## VBO4 [I-4, tetragonal]
r²SCAN results
mean surface energy of the equilibrium shape: 0.30 J/m²
share of the equilibrium shape on its main form of face: 54 %
flatness of the equilibrium shape: 1
elongation of the equilibrium shape: 1.24
sphericity of the equilibrium shape: 0.89
formation energy of a 5 nm particle: -2.454 eV per atom

## CdZnIn4Se4S4 [P-4, tetragonal]
r2SCAN+rVV10 results
volume: 26.1 Å³/atom